We ran PET-OMat-S (machine-learned potential) on Fe2Ir4Au3 (C2/m) and found that its formation enthalpy is 0.24 eV atom⁻¹.